| compound | symmetry | case | method | remark | result |
|---|---|---|---|---|---|
| CrNi5Zn4 | P4/mmm | (110) surface, 7.3 Å film | HSE06 | doubtful | density of states within about 0.2 eV of the Fermi energy 0.282 states/eV per atom |
| (100) FeGeRh2 surface | I4/mmm | film 4.0 angstroms in thickness | HSE06 | - | density of states within about 0.2 eV of the Fermi energy 0.472 states/eV per atom; spin polarization near the Fermi level -26.72 %; highest spin moment of any atom 3.604 Bohr magnetons |